Calculated properties

Formula	Space group	Theory	Remark	Result
orthorhombic YZrCu4	Pmmm, no. 47	r²SCAN	-	formation energy from the elements -0.15 eV atom⁻¹
monoclinic Sc5O5N	C2/m, no. 12	r²SCAN	metallic, and in good metals electrons carry most of the heat	electronic heat conductivity λe at room temperature by the Wiedemann–Franz–Lorenz law 38 W m⁻¹ K⁻¹; ratio of bulk modulus to shear modulus 1.54; longitudinal acoustic velocity 9.00 km s⁻¹; transverse speed of sound 5.31 km s⁻¹; average sound speed v_avg 5.88 km s⁻¹; Debye temp. 773 K; κph,min 2.1 W m⁻¹ K⁻¹
monoclinic Ba4Ag5Au2	P2/m, no. 10	r²SCAN	-	avg. Bader vol. (Ba) 28.7 Å^3; avg. Bader vol. (Ag) 32.1 Å^3; avg. Bader vol. (Au) 30.9 Å^3
rhombohedral Cr2Se3	R-3	HSE	-	calculated Eg (one spin channel) 2.01 eV
triclinic C15H9NO4S	P-1, no. 2	r²SCAN+rVV10	-	occupation n_2p per C atom 2.6; carbon 2p band centre (filled states only, valence band top at zero) -5.15 eV; occupation n_1s per H atom 0.6; hydrogen 1s band centre (filled states only, valence band top at zero) -6.26 eV; occupation n_2p per O atom 4.6; oxygen 2p band centre (filled states only, valence band top at zero) -4.10 eV
rhombohedral Ba2Ag2Au15	R-3m, no. 166	r²SCAN	-	atomic volume 20.4 Å³ per atom
trigonal CaBeO2	P3121, no. 152	r²SCAN	-	occupation n_2p per O atom 5.2; oxygen 2p band centre (filled states only, valence band top at zero) -1.77 eV
Sc5Ag2	Ibam	r²SCAN	-	avg. Bader charge (Sc) 1.18 e; avg. Bader charge (Ag) -2.96 e
Ag4ZrS4	I-42m	r²SCAN	-	hole effective mass in the ab plane 1.3 m_e; mh* along c 50 m_e
FePt6In	P4/mmm	r²SCAN	-	calculated VBM–CBM gap 0.00 eV
Mg7Si8O22F2	Pnnm	r²SCAN	-	Si–O nearest-neighbor distance 1.59 angstrom; Mg–O nearest-neighbor distance 1.99 angstrom; Mg–F nearest-neighbor distance 2.03 angstrom
monoclinic Sc4BiPSe2	P2/m, no. 10	r²SCAN	-	scandium 3d density of states at the Fermi energy per eV per scandium atom 0.80; bismuth 6s density of states at the Fermi energy per eV per bismuth atom 0.004; bismuth 6p density of states at the Fermi energy per eV per bismuth atom 0.12; phosphorus 3p density of states at the Fermi energy per eV per phosphorus atom 0.053; selenium 4p density of states at the Fermi energy per eV per selenium atom 0.069
trigonal KTlRuBr6	P-31c, no. 163	r²SCAN+rVV10	-	occupation n_3p per K atom 6.0; potassium 3p band centre (filled states only, valence band top at zero) -13.28 eV; occupation n_6s per Tl atom 1.5; thallium 6s band centre (filled states only, valence band top at zero) -5.48 eV; occupation n_6p per Tl atom 1.2; occupation n_4d per Ru atom 6.9
monoclinic ScWN3	P21/m, no. 11	GW (G₀W₀@r²SCAN)	-	calculated VBM–CBM gap 2.66 eV
orthorhombic CaSn2	Cmmm, no. 65	r²SCAN	-	abs. cross section per particle volume (small sphere in water, 400–700 nm) 13 μm²/μm³; abs. cross section per particle volume (small sphere in water, 700–1350 nm) 3.0 μm²/μm³
tetragonal Y4MgRu3	P4/mmm, no. 123	r²SCAN	-	yttrium 4d density of states at the Fermi energy per eV per yttrium atom 0.46; ruthenium 4d density of states at the Fermi energy per eV per ruthenium atom 0.38
monoclinic Sr2Pd6SiSb	C2/m, no. 12	r²SCAN	-	mean ε2 over 800–2500 nm (interband only, no Drude term) 25
orthorhombic Sc8Ru2Ag	Imm2, no. 44	r²SCAN	-	imaginary part of the dielectric constant due to interband transitions at 0.5 eV 49; imaginary part of the dielectric constant due to interband transitions at 0.75 eV 25; imaginary part of the dielectric constant due to interband transitions at 1 eV 20; imaginary part of the dielectric constant due to interband transitions at 1.25 eV 25; imaginary part of the dielectric constant due to interband transitions at 1.5 eV 27; imaginary part of the dielectric constant due to interband transitions at 2 eV 19
tetragonal NaLiCu2F8	I422, no. 97	HSE	-	calculated VBM–CBM gap 3.84 eV
orthorhombic La3InTe6	Cmc21, no. 36	r²SCAN+rVV10	-	E(VB) − E(VB−1) 0.13 eV
RbPtPb	C2/m	r²SCAN	-	electric field gradient Vzz at Rb -5.82 ×10²¹ V/m²; Rb quadrupolar asymmetry parameter ηQ 0.00; magnitude of the Rb quadrupole coupling constant 18.8 MHz; frequency of the uppermost Rb NQR line 9.40 MHz; electric field gradient Vzz at Pb 37.6 ×10²¹ V/m²; Pb quadrupolar asymmetry parameter ηQ 0.62
orthorhombic Ho5PdSb2	Pnma, no. 62	r²SCAN+rVV10	-	atomic volume 26.1 Å³ per atom
rhombohedral GdYP2	R-3m, no. 166	r²SCAN	-	formation energy from the elements -1.83 eV atom⁻¹
monoclinic Sr4Ca4CuCo7O24	Cm, no. 8	r²SCAN+U	-	Cu magnetic moment -0.52 μB